Computed values

Q: What does r2SCAN and r2SCAN+rVV10 give for MgPSeS2 (C2/m)?
A: The static dielectric constant is 7.7.

Task: estimate the r2SCAN with spin–orbit coupling result for delafossite RhCuO2 (R-3m) (remark: The undoped crystal's own electrons and holes change the coefficient by 10 μV/K or more up to 10¹⁹ per cm³ at 900 K, and the second set's often at heavier doping and lower temperature too. Those values, of which some even have their sign reversed, hang on the gap, and on giving electrons and holes the same relaxation time. r2SCAN usually makes a gap too narrow. HSE06 gives these bands a gap of 2.26 eV).
Answer: undoped conductivity over relaxation time (600 K) 0.0020 ×10¹⁸ per Ω m s and undoped conductivity over relaxation time (900 K) 0.083 ×10¹⁸ per Ω m s

Task: estimate the r2SCAN with spin–orbit coupling result for α-TiNBr (Pmmn) (remark: The undoped crystal's own electrons and holes change the coefficient by 10 μV/K or more up to 10¹⁸ per cm³ at 900 K, and the second set's often at heavier doping and lower temperature too. Those values hang on the gap, and on giving electrons and holes the same relaxation time. r2SCAN usually makes a gap too narrow. HSE06 gives these bands a gap of 1.61 eV).
Answer: undoped Seebeck coefficient with scattering by density of states (600 K) 59 μV/K and undoped Seebeck coefficient with scattering by density of states (900 K) 28 μV/K

Task: estimate the DFT (r2SCAN) result for La3AgSiS7 (P63) (remark: signs depend on the cell's orientation).
Answer: second-harmonic coefficient (d31) 2.38 pm/V and second-harmonic coefficient (d33) 0.76 pm/V